Task: estimate the DFT (r2SCAN) result for an O atom (bonded to 1 Ga and 2 Zn; 2.67 Å from the defect) at an O vacancy (charge 0; the missing O was bonded to 1 In, 1 Ga and 1 Zn; nearest metals Zn at 1.4 Å, Ga at 1.7 Å, In at 1.9 Å, Zn at 2.8 Å and Zn at 3.4 Å) in a-InGaZnO4 at a low density of 5.53 g/cm³ (remark: such values missed their lab check; a learned potential made the glass).
Answer: ¹⁷O quadrupole coupling constant (C_Q) 5.47 MHz and electric field gradient asymmetry parameter 0.37